[ωB97M-V//ωB97X-D3(BJ)] gaseous SiCl(OMe), name: chloro(methoxo)silicon: Si 3p contribution to the orbital occupied by the extra electron at the optimized anion geometry = 86 %, Cl 3p contribution to the orbital occupied by the extra electron at the optimized anion geometry = 5 %, RMS radius of the excess-electron orbital in the relaxed anion = 2.1 Å
[ωB97M-V//ωB97X-D3(BJ)] gaseous SiH3(SH), name: (sulfanyl)silane (remark: the ion is at best metastable): Si 3p contribution to the orbital occupied by the extra electron at the optimized anion geometry = 46 %, S 3p contribution to the orbital occupied by the extra electron at the optimized anion geometry = 25 %, Si 3s contribution to the orbital occupied by the extra electron at the optimized anion geometry = 14 %, H 1s contribution to the orbital occupied by the extra electron at the optimized anion geometry = 10 %, RMS radius of the excess-electron orbital in the relaxed anion = 2.3 Å
[ωB97M-V//ωB97X-D3(BJ)] gaseous Si(iBu)F2, name: difluoro(isobutyl)silicon: Si 3p contribution to the orbital occupied by the extra electron at the optimized anion geometry = 42 %, Si 3s contribution to the orbital occupied by the extra electron at the optimized anion geometry = 26 %, C 2p contribution to the orbital occupied by the extra electron at the optimized anion geometry = 11 %, F 2p contribution to the orbital occupied by the extra electron at the optimized anion geometry = 10 %, proportion of the additional electron's orbital in the relaxed negative ion not described by the free atoms' occupied shells = 6 %, RMS radius of the excess-electron orbital in the relaxed anion = 1.9 Å
[ωB97M-V//ωB97X-D3(BJ)] gaseous SiH2(NHtBu), name: (tert-butylamido)dihydridosilicon: Si 3p contribution to the orbital occupied by the extra electron at the optimized anion geometry = 70 %, Si 3s contribution to the orbital occupied by the extra electron at the optimized anion geometry = 19 %, H 1s contribution to the orbital occupied by the extra electron at the optimized anion geometry = 7 %, RMS radius of the excess-electron orbital in the relaxed anion = 1.8 Å
[ωB97M-V//ωB97X-D3(BJ)] gaseous SiH2I, name: iodosilyl radical: Si 3p contribution to the orbital occupied by the extra electron at the optimized anion geometry = 54 %, Si 3s contribution to the orbital occupied by the extra electron at the optimized anion geometry = 20 %, I 5p contribution to the orbital occupied by the extra electron at the optimized anion geometry = 18 %, H 1s contribution to the orbital occupied by the extra electron at the optimized anion geometry = 8 %, RMS radius of the excess-electron orbital in the relaxed anion = 2.0 Å
[ωB97M-V//ωB97X-D3(BJ)] gaseous SiH2Me, name: dihydrido(methyl)silicon: Si 3p contribution to the orbital occupied by the extra electron at the optimized anion geometry = 70 %, Si 3s contribution to the orbital occupied by the extra electron at the optimized anion geometry = 18 %, H 1s contribution to the orbital occupied by the extra electron at the optimized anion geometry = 7 %, RMS radius of the excess-electron orbital in the relaxed anion = 1.8 Å
[ωB97M-V//ωB97X-D3(BJ)] gaseous Co(SiCl3)(CO)4, name: tetracarbonyl(trichlorosilyl)cobalt: Si 3p contribution to the orbital occupied by the extra electron at the optimized anion geometry = 4 %, proportion of the additional electron's orbital in the relaxed negative ion not described by the free atoms' occupied shells = 4 %, RMS radius of the excess-electron orbital in the relaxed anion = 2.1 Å
[ωB97M-V//ωB97X-D3(BJ)] gaseous SiF3(OSiH3), name: trifluoro(siloxy)silane (remark: the ion is at best metastable): Si 3p contribution to the orbital occupied by the extra electron at the optimized anion geometry = 34 %, Si 3s contribution to the orbital occupied by the extra electron at the optimized anion geometry = 27 %, O 2p contribution to the orbital occupied by the extra electron at the optimized anion geometry = 13 %, F 2p contribution to the orbital occupied by the extra electron at the optimized anion geometry = 11 %, proportion of the additional electron's orbital in the relaxed negative ion not described by the free atoms' occupied shells = 10 %, RMS radius of the excess-electron orbital in the relaxed anion = 1.8 Å
[ωB97M-V//ωB97X-D3(BJ)] gaseous SiMe, name: methylsilicon: Si 3p contribution to the orbital occupied by the extra electron at the optimized anion geometry = 96 %, RMS radius of the excess-electron orbital in the relaxed anion = 2.0 Å
[ωB97M-V//ωB97X-D3(BJ)] gaseous SiCl(NMe2), name: chloro(dimethylamido)silicon: Si 3p contribution to the orbital occupied by the extra electron at the optimized anion geometry = 90 %, Cl 3p contribution to the orbital occupied by the extra electron at the optimized anion geometry = 6 %, RMS radius of the excess-electron orbital in the relaxed anion = 2.0 Å
[ωB97M-V//ωB97X-D3(BJ)] gaseous Si(CH2SiMe3)F3, name: trifluoro(trimethylsilylmethyl)silane (remark: the ion is at best metastable): Si 3p contribution to the orbital occupied by the extra electron at the optimized anion geometry = 41 %, Si 3s contribution to the orbital occupied by the extra electron at the optimized anion geometry = 24 %, F 2p contribution to the orbital occupied by the extra electron at the optimized anion geometry = 18 %, proportion of the additional electron's orbital in the relaxed negative ion not described by the free atoms' occupied shells = 9 %, RMS radius of the excess-electron orbital in the relaxed anion = 1.9 Å
[ωB97M-V//ωB97X-D3(BJ)] gaseous SiPhCl2, name: dichloro(phenyl)silicon: Si 3p contribution to the orbital occupied by the extra electron at the optimized anion geometry = 41 %, Si 3s contribution to the orbital occupied by the extra electron at the optimized anion geometry = 26 %, Cl 3p contribution to the orbital occupied by the extra electron at the optimized anion geometry = 19 %, C 2p contribution to the orbital occupied by the extra electron at the optimized anion geometry = 7 %, RMS radius of the excess-electron orbital in the relaxed anion = 1.9 Å
[ωB97M-V//ωB97X-D3(BJ)] gaseous SiEt(NMe2)2, name: bis(dimethylamido)(ethyl)silicon: Si 3p contribution to the orbital occupied by the extra electron at the optimized anion geometry = 48 %, Si 3s contribution to the orbital occupied by the extra electron at the optimized anion geometry = 18 %, N 2p contribution to the orbital occupied by the extra electron at the optimized anion geometry = 16 %, C 2p contribution to the orbital occupied by the extra electron at the optimized anion geometry = 7 %, H 1s contribution to the orbital occupied by the extra electron at the optimized anion geometry = 6 %, RMS radius of the excess-electron orbital in the relaxed anion = 2.0 Å
[ωB97M-V//ωB97X-D3(BJ)] gaseous SiMeF, name: fluoro(methyl)silicon: Si 3p contribution to the orbital occupied by the extra electron at the optimized anion geometry = 88 %, F 2p contribution to the orbital occupied by the extra electron at the optimized anion geometry = 4 %, RMS radius of the excess-electron orbital in the relaxed anion = 2.2 Å
[ωB97M-V//ωB97X-D3(BJ)] gaseous SiHFBr, name: bromofluorosilyl radical: Si 3p contribution to the orbital occupied by the extra electron at the optimized anion geometry = 43 %, Si 3s contribution to the orbital occupied by the extra electron at the optimized anion geometry = 25 %, Br 4p contribution to the orbital occupied by the extra electron at the optimized anion geometry = 14 %, H 1s contribution to the orbital occupied by the extra electron at the optimized anion geometry = 10 %, F 2p contribution to the orbital occupied by the extra electron at the optimized anion geometry = 6 %, RMS radius of the excess-electron orbital in the relaxed anion = 1.9 Å
[ωB97M-V//ωB97X-D3(BJ)] gaseous SiH2(OEt), name: ethoxodihydridosilicon: Si 3p contribution to the orbital occupied by the extra electron at the optimized anion geometry = 67 %, Si 3s contribution to the orbital occupied by the extra electron at the optimized anion geometry = 20 %, H 1s contribution to the orbital occupied by the extra electron at the optimized anion geometry = 9 %, RMS radius of the excess-electron orbital in the relaxed anion = 1.8 Å
[ωB97M-V//ωB97X-D3(BJ)] gaseous SiH(NHtBu)2, name: bis(tert-butylamido)hydridosilicon: Si 3p contribution to the orbital occupied by the extra electron at the optimized anion geometry = 55 %, Si 3s contribution to the orbital occupied by the extra electron at the optimized anion geometry = 20 %, N 2p contribution to the orbital occupied by the extra electron at the optimized anion geometry = 13 %, H 1s contribution to the orbital occupied by the extra electron at the optimized anion geometry = 4 %, RMS radius of the excess-electron orbital in the relaxed anion = 1.9 Å
[ωB97M-V//ωB97X-D3(BJ)] gaseous Si(NsBu2), name: (di-sec-butylamido)silicon (remark: a ground state's spin is unsure): Si 3p contribution to the orbital occupied by the extra electron at the optimized anion geometry = 82 %, N 2p contribution to the orbital occupied by the extra electron at the optimized anion geometry = 12 %, proportion of the additional electron's orbital in the relaxed negative ion not described by the free atoms' occupied shells = 5 %, RMS radius of the excess-electron orbital in the relaxed anion = 2.3 Å